Simulation summary

Crystal, Case, Theory, Remark, Excess of α over β electrons at an interatomic distance of 1.8 Å, Excess of α over β electrons at an interatomic distance of 2 Å
pair of neutral Ti and Ba atoms in vacuum, "spin treatment: unrestricted, state: lowest found", scalar-relativistic CCSD(T), unlike r2SCAN's, 0.00, 0.00